DFT results

[HSE06 hybrid DFT] ScRhGe (Pnma), point defect Ti_{Sc}, sublattice concentration 1/8: energy of substitution = 0.95 eV